Computed values

Crystal & Case & Functional & Remark & Result \\
\hline
α-cristobalite SiO$_2$(101) surface with 4.9 single silanol groups per nm² & Si atom (in Cl2HOSi; bonded to O and 2 Cl, and to O of the surface) of the adsorbed product of the step O-SiCl3* + H2O → O-SiCl2(OH)* + HCl (earlier: SiCl4 binds at O-H and loses Cl as HCl), θ = 0.61 nm⁻² & r2SCAN ΔSCF on r2SCAN+rVV10 geometries & its lab check passed, but had no case like this; the product may have lower forms & core-level Si 2p3/2 binding energy (from the vacuum level of the adsorbate-free surface, calibrated to one measured line) 109.10 eV; core-level Si 2p3/2 binding-energy shift (relative to the substrate's own line) 0.45 eV; initial-state part of the Si 2p3/2 shift (relative to the substrate's own line) 0.59 eV; final-state (screening) part of the Si 2p3/2 shift (relative to the substrate's own line) -0.14 eV \\
bare NiSi(010), in the setting Pnma, whose b is the shortest axis & surface Si atom (bonded to 4 Ni and Si, and to N of the adsorbate; level with the adsorbate-free surface's top heavy atom) beside intact adsorbed pyridine, coverage 0.89 per nm² & r2SCAN ΔSCF on r2SCAN+rVV10 geometries & its lab check passed, but had no case like this; the thin slab distorts; the surface is metastable, as it has a lower form & core-level Si 2p3/2 binding energy (from the Fermi level, calibrated to one measured line) 99.76 eV; core-level Si 2p3/2 binding-energy shift (relative to the substrate's own line) 0.19 eV; initial-state part of the Si 2p3/2 shift (relative to the substrate's own line) 0.06 eV; final-state (screening) part of the Si 2p3/2 shift (relative to the substrate's own line) 0.13 eV \\
Cl-terminated Si(111) (one Cl per top-layer Si atom) & - & r2SCAN ΔSCF on r2SCAN+rVV10 geometries & - & core-level Si 2p3/2 binding energy (interior line, about 6 Å deep, from the vacuum level, calibrated to one measured line) 105.07 eV \\
bare CoSi$_2$(111) slab whose topmost trilayer is Si–Co–Si & surface Si atom (bonded to 3 Co and 2 Si, and to O of the adsorbate; level with the adsorbate-free surface's top heavy atom) beside reacted SOCl2 (split into OS (on Co and Si) and 2 × Cl (on Co and Si)), θ = 0.91 nm⁻² & RPBE ΔSCF on r2SCAN+rVV10 geometries & its lab check passed, but had no case like this; other products may be lower & core-level Si 2p3/2 binding energy (from the Fermi level, calibrated to one measured line) 99.83 eV; core-level Si 2p3/2 binding-energy shift (relative to the substrate's own line) 0.34 eV \\
clean β-Si$_3$N$_4$(0001) slab & surface Si atom (bonded to 3 N, and to C of the adsorbate; 0.3 Å below the adsorbate-free surface's top heavy atom) beside the adsorbed product of the step SiMe3(NMe2) → SiMe3* + NMe2*, θ = 0.67 nm⁻² & PBEsol ΔSCF on r2SCAN+rVV10 geometries & its lab check passed, but had no case like this; the surface is metastable, as it has a lower form; the product may have lower forms & core-level Si 2p3/2 binding energy (from the vacuum level of the adsorbate-free surface, calibrated to one measured line) 107.17 eV; core-level Si 2p3/2 binding-energy shift (relative to the substrate's own line) 0.44 eV \\
clean Mo(110) & Si atom (bonded to 4 O, and to Mo of the surface) of intact adsorbed Si(OEt)4, θ = 0.89 nm⁻² & RPBE ΔSCF on r2SCAN+rVV10 geometries & its lab check passed, but had no case like this; partly dissociated, with a bond stretched by over 18% & core-level Si 2p3/2 binding energy (from the Fermi level, calibrated to one measured line) 101.51 eV \\
bare α-Al2O3(0001) & Si atom (in C4H12NSi; bonded to 2 C and N, and to O of the surface) of the adsorbed product of the step SiMe2(NMe2)2 → SiMe2(NMe2)* + NMe2*, coverage 0.73 per nm² & PBEsol ΔSCF on r2SCAN+rVV10 geometries & its lab check passed, but had no case like this; the product may have lower forms & core-level Si 2p3/2 binding energy (from the vacuum level of the adsorbate-free surface, calibrated to one measured line) 106.58 eV \\
bare Si0.5Ge0.5(100), with buckled dimers (p(2×2)) & surface Si atom (bonded to 3 Ge; 0.9 Å below the surface's top heavy atom) & PBEsol ΔSCF on r2SCAN+rVV10 geometries & one random arrangement of the alloy; less sure, as electrons probably drifted into a level that the hole pulls down & core-level Si 2p3/2 binding energy (from the vacuum level, calibrated to one measured line) 104.42 eV; core-level Si 2p3/2 binding-energy shift (relative to the substrate's own line) 0.13 eV \\